{"formula": "ordered PtSi0.25Ge0.75", "sg": "Pm", "xc": "TPSS", "remark": "doubtful: it includes the strain energy of another functional's geometry", "ΔHf [eV per atom]": -0.50}
{"formula": "CoFe2O4", "sg": "Fd-3m", "measured": "formation enthalpy = -1088.7 kJ/mol (cubic, 298 K)", "xc": "PBE", "remark": "doubtful", "ΔHf [eV per atom]": -1.11}
{"formula": "W2Co3Ir", "sg": "R-3m", "xc": "PBEsol", "ΔHf [eV per atom]": -0.02}
{"formula": "vacancy-ordered double perovskite Cs2TeCl6", "sg": "Fm-3m", "xc": "rSCAN", "remark": "doubtful: it includes the strain energy of another functional's geometry", "ΔHf [eV per atom]": -1.51}
{"formula": "Fe5CoNi2", "sg": "Cmm2", "xc": "r2SCAN", "remark": "doubtful: it includes the strain energy of another functional's geometry", "ΔHf [eV per atom]": -0.02}
{"formula": "TiPtSe2Te2", "sg": "P3m1", "xc": "r2SCAN+SOC", "remark": "doubtful: it includes the strain energy of another functional's geometry", "ΔHf [eV per atom]": -0.69}
{"formula": "K2BiNbO6", "sg": "Fm-3m", "xc": "MACE-MPA-0 (machine-learned potential)", "ΔHf [eV per atom]": -1.92}
{"formula": "W2MoSi3Ge3", "sg": "C2", "xc": "r2SCAN+D3(BJ)-ATM", "ΔHf [eV per atom]": -0.10}
{"formula": "MnBi2Te4", "sg": "R-3m", "xc": "optB88-vdW", "ΔHf [eV per atom]": -0.18}
{"formula": "Si8GeC5Sn2", "sg": "P3m1", "xc": "PBE", "ΔHf [eV per atom]": 0.58}
{"formula": "K2Zn6O7", "sg": "P4_2/mnm", "xc": "PBEsol+D3", "ΔHf [eV per atom]": -1.56}
{"formula": "ordered PdSi0.75Ge0.25", "sg": "R3", "xc": "r2SCAN", "remark": "doubtful: it includes the strain energy of another functional's geometry", "ΔHf [eV per atom]": -0.28}
{"formula": "TiCo5In2N2", "sg": "I4/mmm", "xc": "SevenNet-l3i5 (machine-learned potential)", "ΔHf [eV per atom]": -0.23}
{"formula": "ordered Sn1.5Si0.5GeC", "sg": "Cmm2", "xc": "PBE+D3(BJ)", "remark": "doubtful: it includes the strain energy of another functional's geometry", "ΔHf [eV per atom]": 0.53}
{"formula": "tetragonal CsO2", "measured": "formation enthalpy = -286.2 kJ/mol, or -0.9888 eV/atom (single crystal, 298 K)", "xc": "SevenNet-0 (machine-learned potential)", "ΔHf [eV per atom]": -0.91}
{"formula": "ordered Ge0.25Sn0.75O2", "sg": "P3", "xc": "PBE+D3", "remark": "doubtful: it includes the strain energy of another functional's geometry", "ΔHf [eV per atom]": -1.25}
{"formula": "cubic K2PtBr6", "measured": "formation enthalpy = -1040 kJ/mol (single crystal, 298 K)", "xc": "PBE", "ΔHf [eV per atom]": -1.10}
{"formula": "In2SeS", "sg": "R3m", "xc": "MACE-MPA-0+D3(BJ) (machine-learned potential)", "ΔHf [eV per atom]": -0.54}
{"formula": "In5GaAl2P6Sb2", "sg": "Pm", "xc": "MACE-MPA-0+D3(BJ) (machine-learned potential)", "ΔHf [eV per atom]": -0.18}
{"formula": "K2Pd3Te4", "sg": "Fddd", "xc": "MACE-MPA-0 (machine-learned potential)", "ΔHf [eV per atom]": -0.63}
{"formula": "CdBi2O6", "sg": "Pmn2_1", "xc": "r2SCAN", "ΔHf [eV per atom]": -0.92}
{"formula": "SnGe2S3Se3", "sg": "P31m", "xc": "r2SCAN+D3(BJ)-ATM", "ΔHf [eV per atom]": -0.31}
{"formula": "ordered PbTe0.75Se0.25", "case": "free-standing 2D crystal", "xc": "PBEsol", "ΔHf [eV per atom]": -0.28}
{"formula": "Rb3B2Ta3O12", "sg": "P-62m", "xc": "PBEsol", "ΔHf [eV per atom]": -2.66}
{"formula": "AgGaSeS", "sg": "I212121", "xc": "PBEsol+D3", "ΔHf [eV per atom]": -0.51}
{"formula": "ordered SrHf0.5Ti0.5O3", "sg": "P4/mmm", "xc": "r2SCAN+rVV10", "ΔHf [eV per atom]": -3.59}
{"formula": "Hf4TaVNb2N8", "sg": "Fmm2", "xc": "LDA", "remark": "doubtful: it includes the strain energy of another functional's geometry", "ΔHf [eV per atom]": -1.81}
{"formula": "ordered Hf2.5Ti0.5MoN2", "sg": "C2", "xc": "rSCAN", "remark": "doubtful: it includes the strain energy of another functional's geometry", "ΔHf [eV per atom]": -1.16}
{"formula": "willemite-II Si3N4", "sg": "I-43d", "measured": "Si3N4 (β, P63): formation enthalpy = -827.8 kJ/mol", "xc": "PET-OMat-S+D3(BJ) (machine-learned potential)", "ΔHf [eV per atom]": -1.21}
{"formula": "ZrMo2O8", "sg": "P-3m1", "xc": "LDA", "remark": "doubtful: it includes the strain energy of another functional's geometry", "ΔHf [eV per atom]": -2.65}
{"formula": "In2Al8P5Sb4As", "sg": "Cm", "xc": "rSCAN", "remark": "doubtful: it includes the strain energy of another functional's geometry", "ΔHf [eV per atom]": -0.44}
{"formula": "HfPtS2Se2", "sg": "Imm2", "xc": "PET-OMat-S (machine-learned potential)", "ΔHf [eV per atom]": -0.84}